Computed values

(101)-oriented alpha-cristobalite SiO2 with a silanol number of 4.9 OH/nm2 (all single silanols), reaction O-Ta(NtBu)(NEtMe)2* + H2O → O-Ta(NtBu)(NEtMe)(OH)* + HNEtMe (co-reactant's ligand exchange; following O-H* + Ta(NtBu)(NEtMe)3 → O-Ta(NtBu)(NEtMe)2* + HNEtMe; the grafted Ta is bonded to one O of the surface), 1.63 nm² supercell by rev-vdW-DF2//r2SCAN+rVV10 (remark: r2SCAN+rVV10 missed its lab check on barriers; a higher saddle may lie on the way; a lower path may exist; the path ends above the lowest product, and the step's own rise may be far lower; the reference surface relaxed to a lower form) -> overall barrier (largest rise from any state to a later one, desorption included) 0.94 eV
fluorinated α-Al2O3 (0001) surface with an F coverage of 10.2 nm⁻², ligand transfer F* + Al(CH3)3 → CH3* + AlF(CH3)2, which hands CH3 to a top Al atom (originally bonded to 2 O and 2 F; already with 1 CH3 in place of as many F), 1.37 nm² surface cell by ωB97M-V//r2SCAN+rVV10 (remark: r2SCAN+rVV10 missed its lab check on barriers; a higher saddle may lie on the way; a lower path may exist; a more strongly bound state lies off this path; the ligand ends on another atom; the saddle may be that of another motion; the starting surface has a lower form) -> overall barrier (largest rise from any state to a later one, desorption included) 0.92 eV
H-covered Si(111) with one adatom bound to each topmost Si, etch step (*Si)SiBr3 + H(g) → *Si• + SiHBr3(g) (H• breaking the last Si-Si back bond), 1.15 nm² surface cell by HSE06-D3(BJ)//r2SCAN+rVV10 (remark: this method missed its lab check on barriers; for an etchant aimed at that atom, though a free one may go elsewhere; no saddle was found; semilocal DFT tends to lower or remove radicals' barriers) -> overall barrier (largest rise from any state to a later one, desorption included) 0.52 eV
near-surface diffusion of C deeper into Si/Ti-terminated TiSi(210), axes b < c < a, 1.0 C atoms/nm², from its most stable site on the surface to that up to 2.15 Å deep by rev-vdW-DF2 (remark: not checked against measurements) -> overall barrier (without zero-point energy) 0.60 eV, zero-point correction to the barrier -0.01 eV, rate prefactor (300 °C) 5.9e+12 s⁻¹
outward diffusion of O at the stepped Ru(10-15) surface, the most weakly bound atom of an adsorbed layer of 14.8 O atoms/nm² (15 per cell), with the others left on the surface, from its most stable site up to 2.15 Å deep to that on the surface by BEEF-vdW on rescaled rev-vdW-DF2 geometries (remark: not checked against measurements; the highest saddle may be that of a move along the surface) -> overall barrier (without zero-point energy) 0.64 eV